Relaxed structures from a DFT study of these cases:
- an O vacancy with added NH near the interface of amorphous Al2O3 on monolayer MoS2
- an O vacancy near the interface of amorphous Al2O3 on monolayer MoS2

They can include metastable forms and reference structures, such as a clean host or a free molecule. Learned potentials proposed many of the starting structures, and made any amorphous part.

A periodic cell (Al60H9Mo16NO93S32, charge +2), relaxed in HSE06+D3(BJ):
211
Lattice="12.6898 0 0 0 10.9897 0 0 0 19.6064" pbc="T T T"
S 0.479 7.003 1.547
S 0.455 1.528 1.638
S 3.648 1.522 1.571
S 6.818 1.522 1.574
S 9.99 1.518 1.584
S 2.059 4.259 1.595
S 5.231 4.261 1.569
S 8.404 4.259 1.572
S 11.583 4.257 1.572
S 3.658 7.004 1.554
S 6.817 7.012 1.562
S 9.984 7.017 1.558
S 2.074 9.761 1.567
S 5.237 9.764 1.567
S 8.402 9.769 1.566
S 11.557 9.769 1.571
Mo 2.067 0.602 3.106
Mo 5.229 0.606 3.105
Mo 8.398 0.604 3.11
Mo 11.568 0.593 3.126
Mo 0.471 3.366 3.145
Mo 3.649 3.35 3.114
Mo 6.814 3.353 3.108
Mo 9.993 3.355 3.114
Mo 2.072 6.097 3.09
Mo 5.233 6.093 3.097
Mo 8.399 6.095 3.093
Mo 11.576 6.099 3.085
Mo 0.464 8.841 3.073
Mo 3.657 8.831 3.091
Mo 6.82 8.847 3.095
Mo 9.985 8.849 3.1
S 0.479 1.514 4.649
S 3.651 1.513 4.633
S 6.812 1.522 4.642
S 9.985 1.519 4.639
S 2.076 4.287 4.645
S 5.235 4.27 4.642
S 8.399 4.273 4.638
S 11.567 4.288 4.624
S 0.487 7.019 4.598
S 3.655 7.008 4.631
S 6.817 7.016 4.627
S 9.984 7.016 4.608
S 2.057 9.73 4.587
S 11.579 9.738 4.633
S 5.234 9.757 4.63
S 8.402 9.759 4.638
H 11.661 6.755 6.568
H 1.747 10.529 6.66
H 8.154 7.246 6.849
H 3.258 2.341 7.307
H 9.181 2.462 7.309
O 2.282 2.633 7.305
O 11.402 3.523 7.28
O 2.265 10.886 7.386
N 11.604 6.63 7.572
O 10.507 9.225 7.638
O 4.728 2.057 7.749
O 8.413 7.026 7.748
O 12.363 0.651 7.806
O 0.744 8.934 7.84
O 9.492 1.793 7.921
O 6.616 4.601 7.991
O 3.83 4.796 8.109
Al 12.011 4.901 8.109
O 1.08 5.351 8.058
Al 1.372 1.313 8.179
Al 11.363 2.089 8.249
Al 10.157 7.634 8.208
Al 11.985 9.899 8.224
Al 0.773 7.173 8.302
O 2.704 7.595 8.299
Al 5.235 3.628 8.409
O 4.517 9.921 8.433
Al 2.175 4.035 8.47
Al 2.521 9.401 8.48
Al 7.068 6.113 8.632
O 5.562 7.16 8.591
Al 5.142 0.64 8.708
Al 3.911 6.422 8.779
O 6.81 1.111 9.124
O 0.499 2.762 9.095
Al 8.521 1.452 9.398
Al 5.485 8.751 9.386
O 2.356 1.112 9.631
O 11.541 4.877 9.832
O 10.067 7.264 9.895
O 10.939 1.972 10
O 0.204 7.341 9.985
O 11.999 9.927 9.997
O 9.352 0.096 10.15
O 5.224 3.403 10.189
O 2.579 3.741 10.156
O 6.853 9.387 10.237
O 2.142 9.671 10.232
O 7.56 6.219 10.325
O 4.836 0.569 10.504
O 3.649 6.17 10.525
Al 1.54 2.359 10.624
O 7.998 2.615 10.64
Al 11.237 0.319 10.822
Al 11.684 3.386 10.755
Al 11.494 6.462 10.753
Al 6.185 1.945 10.867
O 4.622 8.58 10.904
Al 0.562 8.872 10.9
Al 3.102 0.17 10.952
Al 3.946 4.455 11.102
Al 8.207 10.153 11.063
Al 8.89 7.188 11.323
O 0.211 0.904 11.374
Al 3.391 7.566 11.642
Al 5.607 9.982 11.746
O 0.438 3.257 11.809
Al 6.796 5.647 11.797
O 9.128 8.881 11.829
O 7.033 0.217 11.982
O 2.582 1.687 12.135
Al 8.785 3.164 12.084
O 10.484 3.62 12.055
O 10.211 6.298 12.1
O 1.73 7.95 12.122
O 12.527 5.721 12.23
O 5.278 4.987 12.274
O 12.024 8.438 12.29
O 3.886 10.376 12.42
O 10.637 10.861 12.486
O 5.857 2.313 12.62
O 2.829 4.401 12.63
O 7.666 4.359 12.701
O 7.701 6.835 12.743
Al 0.748 1.548 12.912
Al 10.521 9.137 12.997
Al 0.961 4.45 13.075
Al 10.905 5.02 13.108
Al 0.431 7.189 13.11
O 8.803 1.834 13.204
O 6.178 9.061 13.187
O 3.974 7.151 13.324
Al 7.059 1.284 13.61
Al 3.169 2.737 13.597
Al 10.298 1.073 13.696
Al 6.053 3.848 13.677
O 1.394 0.059 13.813
Al 3.128 10.862 13.868
Al 3.34 5.615 14.008
O 11.98 1.571 14.068
O 1.437 2.883 14.114
Al 8.061 5.776 14.114
O 1.515 5.902 14.121
Al 4.875 8.429 14.152
O 12.144 4.381 14.291
O 9.605 4.884 14.317
O 9.447 8.682 14.45
O 4.305 3.912 14.46
O 3.715 1.335 14.647
O 12.059 7.179 14.639
Al 7.45 9.179 14.736
O 6.846 2.654 14.814
O 6.511 5.286 14.816
O 6.926 10.942 14.786
O 3.616 9.521 14.923
O 11.7 9.779 14.903
Al 0.218 0.01 15.097
O 9.766 0.456 15.204
Al 12.558 2.87 15.363
O 5.994 8.27 15.482
Al 0.031 5.68 15.637
O 8.426 6.619 15.722
Al 10.099 7.16 15.739
O 3.59 5.866 15.82
Al 9.888 4.393 16.026
Al 12.506 8.412 15.958
Al 10.003 9.82 15.992
O 10.771 2.858 16.205
Al 4.434 4.358 16.208
O 0.464 1.336 16.259
O 1.094 9.69 16.273
Al 4.069 1.479 16.388
O 10.989 5.713 16.394
O 8.221 9.659 16.407
O 0.653 4.15 16.452
Al 2.844 9.556 16.497
Al 7.053 0.061 16.616
Al 7.009 2.797 16.572
Al 7.075 5.555 16.595
O 0.942 7.049 16.584
Al 9.825 1.436 16.653
O 3.354 3.059 16.815
O 8.32 4.177 16.78
O 10.869 8.383 16.753
O 5.717 1.348 16.878
O 8.142 1.48 17.127
O 5.895 4.126 17.059
Al 2.599 6.641 17.104
O 3.005 0.236 17.186
Al 5.549 8.117 17.168
O 3.608 8.171 17.314
O 10.54 0.048 17.484
Al 1.953 3.863 17.577
Al 1.348 0.801 17.654
O 6.303 6.699 17.686
O 5.937 9.825 17.684
H 11.301 10.948 18.067
O 2.523 5.339 18.238
H 5.312 10.321 18.215
O 1.515 2.392 18.545
H 0.427 9.915 18.68
O 0.441 10.862 18.806
H 0.908 2.438 19.29
